[SevenNet-l3i5 (machine-learned potential)] MnFePd3Ni3 intermetallic in P-4m2: average volume per atom = 12.8 A^3/atom
[DFT (LDA)] Sc4SSeTe4 in C2/m: DOS near E_F (about ±0.2 eV) = 0.170 states/eV per atom
[PBE+U] PbFeVO5 in C2/m: average volume per atom = 14.8 A^3/atom
[DFT-PBEsol] VTiCN in P4/mmm: DOS near E_F (about ±0.2 eV) = 0.510 states/eV per atom, average Fermi velocity = 5.060 10⁵ m/s